Computed values

rhombohedral Ru2CoNiAl4 (R-3m, #166), neutral nickel antisite on the aluminum site (NiAl) (14-fold site), 32-atom cell
functional: PBEsol
electronic DOS in a window of about ±0.4 eV centered on the Fermi energy: 0.400 states/eV per atom
spin polarization P close to the Fermi level: -6.78 %
net spin magnetic moment per cell: 1.435 Bohr magnetons
largest atomic spin magnetic moment: 0.515 Bohr magnetons

monoclinic ZrTiGe2Si2 (C2, #5), aluminum-on-silicon substitution (AlSi) (10-fold site), 25% Al
functional: PBE
electronic DOS in a window of about ±0.4 eV centered on the Fermi energy: 0.448 states/eV per atom

rhombohedral BiRuO3 (R3c, #161)
functional: PW91
remark: doubtful
electronic DOS in a window of about ±0.4 eV centered on the Fermi energy: 0.634 states/eV per atom

NbSiC2 (P3m1), Y substituting for Nb (site 2 of 3), 1 in 9
functional: r2SCAN
electronic DOS in a window of about ±0.4 eV centered on the Fermi energy: 0.279 states/eV per atom

tetragonal Ba2Pd4BiAs3 (I4mm, #107)
functional: r2SCAN
electronic DOS in a window of about ±0.4 eV centered on the Fermi energy: 0.514 states/eV per atom
mixing energy relative to BaPd2As2 and BaPd2Bi2 in the P4/mmm structure: 20.09 meV atom⁻¹

tetragonal TaNbRu2 (P4/mmm, #123), under -0.8% of biaxial strain in the (001) plane
functional: revTPSS
electronic DOS in a window of about ±0.4 eV centered on the Fermi energy: 0.807 states/eV per atom

tetragonal LuNi2B2C (I4/mmm, #139)
functional: PBE
remark: doubtful
electronic DOS in a window of about ±0.4 eV centered on the Fermi energy: 0.408 states/eV per atom

tetragonal SrAl4 (I4/mmm, #139), zinc-on-aluminum substitution (ZnAl) (4-fold site), 1 in 20
functional: PBEsol
electronic DOS in a window of about ±0.4 eV centered on the Fermi energy: 0.279 states/eV per atom